Calculated properties

[r2SCAN+rVV10] triclinic CuC4H4O4·H2O [P-1]: theoretical band gap Eg = 1.73 eV
[DFT (r2SCAN)] monoclinic HgMg2Te3(0 1 0) slab [Cc]: surface energy per unit area = 0.26 J/m2
[DFT (r2SCAN)] PaO2 [Fm-3m], (110) surface: WF = 2.31 eV
[DFT (r2SCAN)] tetragonal GePt3(1 0 1) slab [I4/mcm]: surface energy per unit area = 1.33 J/m2
[hybrid DFT (HSE06)] Ra2HCl2F [P4/nmm]: theoretical band gap Eg = 4.97 eV
[DFT (r2SCAN)] C14 Laves phase ScTc2(20-23) slab [P63/mmc]: surface energy per unit area = 2.52 J/m2
[DFT (r2SCAN)] orthorhombic MnNi5 [Cmmm]: bulk modulus B0 = 197 GPa
[DFT (r2SCAN)] trigonal CoGaMn [P3m1] (remark: the magnetic order is undecided): largest site-resolved magnetic moment = 3.29 μB, spontaneous magnetization = 0.33 T, magnitude of the spin polarisation of the Fermi-level density of states = 62 %, energy gain of the FM state over the most stable alternative spin configuration = -17 meV per magnetic atom
[derived from the RPA on the volume (on r2SCAN's orbitals)] scheelite-type BaMoO4: density calculated in the random-phase approximation = 4.93 g/cm3 [measured: density = 4.975 g/cm³ (scheelite)]
[DFT (r2SCAN)] rhombohedral K4P2Zn(0001) slab [R-3m]: ionization potential (IP) = 2.49 eV
[hybrid DFT (HSE06)] half-Heusler LiPZn: theoretical smallest direct gap = 2.58 eV
[DFT (r2SCAN)] orthorhombic BaCu3O4 [Cmmm]: heat of formation = -1.31 eV atom⁻¹
[derived from the RPA on the volume (on r2SCAN's orbitals)] triclinic AlSbO4·H2O [P-1]: density calculated in the random-phase approximation = 4.126 g/cm3
[r2SCAN+U] orthorhombic Ca3Co2O7 [Cmc21]: heat of formation = -2.13 eV atom⁻¹
[DFT (r2SCAN)] tetragonal HfMoN2 [P4/mmm]: G-modulus = 126 GPa, E = 329 GPa
[DFT (r2SCAN)] tetragonal NbSiTi2 [P42/n]: heat of formation = -0.52 eV atom⁻¹